- tetragonal Sc5In2Al (I4/mmm), (100) surface plane, 11.1 Å thick film: r²SCAN mean distance to the nearest neighbour 3.042 Å, distance between the film's outermost nuclei 9.003 Å, shortest distance between two atoms 2.944 Å
- monoclinic SnGeSeTe (Pm), free-standing 2D crystal, 1-layer slab: r2SCAN+rVV10 mean distance to the nearest neighbour 2.698 Å, height between the outermost atoms 8.718 Å, lattice constant a 4.115 Å, lattice constant b 4.726 Å
- tetragonal Sc3ZnAl2 (P4/mmm), (110) surface plane, 9.3 Å thick film: r²SCAN mean distance to the nearest neighbour 2.874 Å, distance between the film's outermost nuclei 7.454 Å, shortest distance between two atoms 2.823 Å
- tetragonal Fe3Al (I4/mmm), (100) surface plane, 10.0 Å thick film: PBEsol mean distance to the nearest neighbour 2.406 Å, distance between the film's outermost nuclei 8.306 Å, shortest distance between two atoms 2.343 Å
- hexagonal ReO3 (P6/mmm), (10-10) surface plane, 9.3 Å thick film: r²SCAN mean distance to the nearest neighbour 1.958 Å, distance between the film's outermost nuclei 8.303 Å, shortest distance between two atoms 1.861 Å
- Sc4IrBi2 (I4/mcm), (100) surface, 11.0 Å film: r²SCAN mean distance to the nearest neighbour 2.778 Å, distance between the film's outermost nuclei 9.472 Å, shortest distance between two atoms 2.582 Å
- tetragonal Sr2Mn3As2O2 (I4/mmm), (100) surface plane, 3.9 Å thick film: PBEsol mean distance to the nearest neighbour 2.251 Å, distance between the film's outermost nuclei 3.004 Å, shortest distance between two atoms 1.951 Å
- HfSnS2 (R-3m), (10-10) surface, 10.0 Å film: r²SCAN mean distance to the nearest neighbour 2.501 Å, distance between the film's outermost nuclei 11.37 Å, shortest distance between two atoms 2.353 Å
- orthorhombic Ag3BrI2 (Imm2), (100) surface plane, 11.3 Å thick film: r²SCAN mean distance to the nearest neighbour 2.727 Å, distance between the film's outermost nuclei 9.660 Å, shortest distance between two atoms 2.635 Å
- AgSbS (Pnma), (100) surface, 6.2 Å film: HSE06 mean distance to the nearest neighbour 2.434 Å, distance between the film's outermost nuclei 4.256 Å, shortest distance between two atoms 2.405 Å
- tetragonal ScPt2In (P4/mmm), (110) surface plane, 12.1 Å thick film: r²SCAN mean distance to the nearest neighbour 2.772 Å, distance between the film's outermost nuclei 10.24 Å, shortest distance between two atoms 2.695 Å
- tetragonal IrRhCoAl3 (P4mm), (110) surface plane, 8.3 Å thick film: r²SCAN mean distance to the nearest neighbour 2.493 Å, distance between the film's outermost nuclei 6.438 Å, shortest distance between two atoms 2.412 Å
- tetragonal Ti5Se4 (I4/m), (001) surface plane, 6.9 Å thick film: r²SCAN mean distance to the nearest neighbour 2.527 Å, distance between the film's outermost nuclei 5.605 Å, shortest distance between two atoms 2.473 Å
- CuAu-type NbIr, (101) surface plane, 4.6 Å thick film: r²SCAN mean distance to the nearest neighbour 2.624 Å, distance between the film's outermost nuclei 2.484 Å, shortest distance between two atoms 2.624 Å
- trigonal MnNi3Ga2 (P-3m1), (10-10) surface plane, 7.0 Å thick film: PBEsol mean distance to the nearest neighbour 2.397 Å, distance between the film's outermost nuclei 5.735 Å, shortest distance between two atoms 2.323 Å
- YRhPdZn (F-43m), (110) surface, 4.5 Å film: r²SCAN mean distance to the nearest neighbour 2.623 Å, distance between the film's outermost nuclei 2.849 Å, shortest distance between two atoms 2.583 Å
- NaBi2NbO6 (P21/c), (010) surface, 12.1 Å film: HSE06 mean distance to the nearest neighbour 2.027 Å, distance between the film's outermost nuclei 11.07 Å, shortest distance between two atoms 1.786 Å
- La2AlSi (Pmc21), (010) surface, 18.2 Å film: r²SCAN mean distance to the nearest neighbour 2.874 Å, distance between the film's outermost nuclei 16.74 Å, shortest distance between two atoms 2.563 Å
- MgCu2SnSe4 (Pmn21), (110) surface, 10.6 Å film: r²SCAN mean distance to the nearest neighbour 2.408 Å, distance between the film's outermost nuclei 10.00 Å, shortest distance between two atoms 2.302 Å
- LaScPt2Zn (I-4m2), (100) surface, 6.1 Å film: r²SCAN mean distance to the nearest neighbour 2.697 Å, distance between the film's outermost nuclei 4.079 Å, shortest distance between two atoms 2.565 Å
- tetragonal TaAu2Cu (P4mm), (110) surface plane, 8.1 Å thick film: r²SCAN mean distance to the nearest neighbour 2.672 Å, distance between the film's outermost nuclei 6.394 Å, shortest distance between two atoms 2.601 Å
- PbCdSTe (R3m), (11-20) surface, 8.4 Å film: r²SCAN mean distance to the nearest neighbour 2.656 Å, distance between the film's outermost nuclei 7.668 Å, shortest distance between two atoms 2.542 Å
- orthorhombic CaAuIn (Pnma), (100) surface plane, 3.6 Å thick film: r²SCAN mean distance to the nearest neighbour 2.871 Å, distance between the film's outermost nuclei 2.508 Å, shortest distance between two atoms 2.831 Å
- tetragonal Ba2IrO4 (I4/mmm), (100) surface plane, 6.0 Å thick film: r²SCAN mean distance to the nearest neighbour 2.225 Å, distance between the film's outermost nuclei 4.195 Å, shortest distance between two atoms 1.972 Å